Computed values

Compound & Case & Functional & Remark & Change in atomic-sphere s occupancy Δn$_{s}$ (same atom, with the defect minus without) \\
\hline
low-density a-InGaZnO$_{4}$ model with ρ = 4.75 g·cm⁻³ & Zn atom (with a share of the trapped electrons; neighbours O at 1.93, 2.00 and 2.00 Å; nearest metal In at 2.49 Å; 2.43 Å from the defect) at interstitial H (charge -1; as a hydroxyl; nearest metals Zn at 2.4 Å, In at 2.7 Å, In at 2.8 Å, Zn at 2.9 Å and In at 2.9 Å) & DFT (r2SCAN) & a learned potential made the glass; metals trap two of the electrons, and in HSE06 such forms are almost never as stable as charge +1; includes a lasting rearrangement of the glass & 0.06 \\